Computed values

Calculations on C2 on Al/Ir-terminated IrAl(110) with 15.6 preadsorbed Al atoms/nm² (1.02 nm² cell) with rev-vdW-DF2 (remark: the surface itself rearranges) yield a Δφ on adsorption of -0.07 eV and a highest harmonic vibrational frequency of the adsorbate of 1573 cm^-1.